Computed values

We ran HSE06 hybrid DFT on a Ti-for-Mg substitution in magnesium oxide (MgO) (Fm-3m, cubic) (charge +1, spin 1/2, about D4h symmetry) and found that its net spin on all the Mg atoms is 0.01 electrons, its net spin on all the O atoms is 0.10 electrons and its net spin on all the Ti atoms is 0.89 electrons.